Simulation summary

Calculations on Zr3Co8Ga in P3m1 with r2SCAN yield a states at the Fermi level of 0.75 per eV per atom. Calculations on Y2ZrCu in P4/mmm with r2SCAN yield a states at the Fermi level of 0.88 per eV per atom. With r2SCAN, we obtain for La2Pd5Cu5 in Pmmm a states at the Fermi level of 0.31 per eV per atom. Calculations on Y6IrTe2 in P-62m with r²SCAN+rVV10 yield a states at the Fermi level of 0.81 per eV per atom. With r2SCAN, we obtain for Ni3IrCu2 in Fddd a states at the Fermi level of 0.86 per eV per atom. With r2SCAN, we obtain for Fe4GeAs3 in Pm a states at the Fermi level of 0.49 per eV per atom. With r²SCAN+U+rVV10, we obtain for FeAuBr5 in C2/c a states at the Fermi level of 0.075 per eV per atom. With r2SCAN, we obtain for Au2SbP2 in C2/m a states at the Fermi level of 0.019 per eV per atom.